First-principles data

antipolar orthorhombic (Pbca) HfO2 with Sc on 6.25% of the cation sites and F on 3.12% of the anion sites, stress-free, one quasi-random Hf30Sc2O62F2 cell
functional: HSE06 on r2SCAN+rVV10 geometries
remark: not checked against measurements
energy above the polar orthorhombic phase (Pca2_1): -11.8 meV per formula unit

non-crystalline SiO₂, reaction Si-O + HBr → Si-Br + H-O of one molecule with one Si-O bond, local geometry of one site selected for a low transition state: Si–O 1.63 Å, Si–O–Si 122°, 4 O nearest neighbours at the attacked Si, 2 Si at the leaving O
functional: transition-state theory on r2SCAN+rVV10
remark: not checked against measurements; a learned potential made the glass; rough, as the saddle's unstable mode wasn't resolved; no tunnelling or back reaction
log10 prefactor (s⁻¹, incl. ZPE term, 900 °C): 10.5